TASK predicts that a Ga vacancy near the interface of pseudomorphic Al0.25Ga0.75N on GaN(0001) (1.0 Å into the Al0.25Ga0.75N from interface 2, the N face, (000-1), of GaN against Al0.25Ga0.75N, at a site bonded to 4 N) (remark: one site in one model; a metastable level in HSE06; the defect moves or rebonds away from this site; not converged with the cell's size; the same calculation in HSE06 missed its lab check) has an ε(+3/+2) − E_VBM, GaN of 0.50 eV.

r2SCAN meta-GGA gives near-interface O vacancy in HfO2/GaN(0001) (4.7 Å from the N-face GaN (000-1) interface (interface 2) into the amorphous HfO2, bonded to 3 Hf) (remark: one site in one model; one charge is only metastable; the glass itself may hold the carrier; not converged with the cell's size; a lower structure may be missing; the same calculation in HSE06 missed its lab check) an ε(+2/+1) − E_VBM, GaN of 3.18 eV and an ε(+2/0) − E_VBM, GaN of 2.93 eV.

TASK gives V_Ga near the interface of SiO2 with the (1-100) face of GaN (1.5-Å depth into GaN relative to interface 2, bonded to 4 N atoms) (remark: one site in one model; one charge is only metastable; the defect moves or rebonds away from this site; the same calculation in HSE06 missed its lab check) an ε(+4/+3) − E_VBM, GaN of -0.91 eV.

TASK predicts that near-interface N vacancy in Al2SiO5/GaN(0001) (0.8-Å depth in GaN relative to interface 2, (000-1) (N-polar) GaN face adjoining Al2SiO5, bonded to 3 Ga plus 1 Si atoms) (remark: one site in one model; one charge is only metastable; not converged with the cell's size; the same calculation in HSE06 missed its lab check) has an ε(-2/-3) − E_VBM, GaN of 4.11 eV.

r2SCAN meta-GGA predicts that an N vacancy plus H close to the interface between Al2O3 and the (0001) face of GaN (0.9 Å deep in GaN, interface 2, N-face (000-1) GaN/Al2O3) (remark: one site in one model; a metastable level in HSE06; the passivant doesn't stay bonded at the defect; an unsure charge correction; the same calculation in HSE06 missed its lab check) has an ε(+4/+3) − E_VBM, GaN of 0.22 eV, an ε(+3/+2) − E_VBM, GaN of 0.15 eV and an ε(+2/+1) − E_VBM, GaN of 2.30 eV.

TASK gives an H interstitial near the interface of fully strained Al0.5Ga0.5N on GaN(0001) (depth 2.7 Å in GaN from interface 1 between Ga-face (0001) GaN and Al0.5Ga0.5N, coordinated by 1 N at q = +1, by 3 Ga at q = -1) (remark: one site in one model; a metastable level in HSE06; its depth differs with its charge; the same calculation in HSE06 missed its lab check) an ε(0/-1) − E_VBM, GaN of 1.47 eV.

HISS predicts that a nitrogen dangling bond with three Ga neighbours plus an added F atom, near the interface of Si3N4 grown on the polar faces of GaN (1.0 Å deep in GaN, interface 2, N-face (000-1) GaN/Si3N4) (remark: one site in one model; a lower structure may be missing; the passivant doesn't stay bonded at the defect; the defect moves or rebonds away from this site; a nearby site is lower; a lower state of another sort isn't counted; its depth differs with its charge; the same calculation in HSE06 missed its lab check) has an ε(0/-1) − E_VBM, GaN of 1.24 eV.